Computed values

compound & space group & case & theory & remark & result \\
\hline
amorphous SiO₂ with 4.1×10¹⁴ OH/cm² & - & reaction [C4H10O2Si]H* + MoCl5 → [C4H10O2Si]MoCl4* + HCl at a full inhibitor layer of butyltrihydroxysilane (bound by Si(nBu)(OH)3 + H* → SiC4H11O2* + H2O; 2.8 per nm²), less one molecule per cell,, 1.45 nm² slab cell, gas phase at 10 Pa & transition-state theory on optB88-vdW//r2SCAN+rVV10 & not checked against measurements; an unconfirmed saddle; one patch of a glass that a learned potential made; the slab has a lower form; with estimated vibrations & Arrhenius Ea of the reaction from the adsorbed state at 400 °C 1.12 eV; log10 of the first-order rate constant for reaction of the adsorbed species, in s⁻¹, at 400 °C 6.2; log10 of the reaction probability at 400 °C -1.2 \\
dissociative electron capture by gaseous SiHBrI₂ to give SiHBrI + I⁻ & - & - & B2GP-PLYP-D3(BJ)//ωB97X-D3(BJ) & not checked against measurements & thermochemical threshold at 0 K 0.08 eV \\
the gas-phase dissociative ionization e⁻ + RuOI2 → RuI2⁺ + O + 2 e⁻ & - & - & B2GP-PLYP-D3(BJ)//ωB97X-D3(BJ) & not checked against measurements; a ground state's spin is unsure & thermochemical threshold at 0 K 13.62 eV \\
rhombohedral Zn₁₇La₂ & R3̄m, #166 & r2SCAN-relaxed structure & GGA-PBEsol & - & product of bulk resistivity and electron mean free path for current along a, with constant mean free path 21.9 ×10⁻¹⁶ Ω m²; product of bulk resistivity and electron mean free path for current along c, with constant mean free path 20.9 ×10⁻¹⁶ Ω m²; product of bulk resistivity and electron mean free path ρ0λ (constant λ, conductivity averaged over directions) 21.6 ×10⁻¹⁶ Ω m² \\
amorphous In-Zn-O with In:Zn = 1:3 & - & O atom (bonded to 1 In and 3 Zn; 2.97 Å from the defect) at an O vacancy (charge +2; the missing O was bonded to 2 In and 2 Zn; nearest metals Zn at 1.8 Å, Zn at 2.4 Å, In at 2.6 Å, Zn at 2.6 Å and In at 2.7 Å) & LAK on r2SCAN geometries & such values missed their lab check; a learned potential made the glass & ¹⁷O quadrupolar coupling constant C_Q -2.20 MHz \\
a-Al₂O₃ with OH coverage of 7.2 nm⁻² & - & Cl atom (bonded to In; Cl-In 2.45 Å) of intact adsorbed InCl3, adsorption density 0.90 nm⁻² & HSE06 ΔSCF on r2SCAN+rVV10 geometries & its lab check passed, but had no case like this; one small patch, and a learned potential made the glass; the surface is metastable, as it has a lower form; a bond of the surface opens & Cl 2p3/2 binding energy (referenced to the vacuum level of the adsorbate-free surface, calibrated to one measured line) 203.30 eV \\
the first intermediate in the aqueous cleavage of the Ga-O bond of Ga(OH)2(H2O)-OGa(OH)2(H2O) (a cluster model of Ga2O3) by NH2OH (by its O) & - & 3 further explicit waters, etchant at 1 mol/L, a path on which the metal first binds the new group; at this point: with the bond whole and a new group other than water on the metal & ωB97M-V/SMD//B3LYP-D4 & - & Wiberg bond index (WBI) for the Ga-O bond to the departing group 0.66; IAO-derived charge of the gallium center 1.33 e; IAO charge on the leaving O -0.99 e \\
Me-amd* + SiH* formation from SiHN(C(CH₃)(NCH₃))(CH₃)* on a (101̄1)-oriented Ru surface & - & Me-amd: N,N'-dimethylacetamidinate & RPBE//rev-vdW-DF2 & - & transition-state energy relative to the adsorbed reactant 0.30 eV \\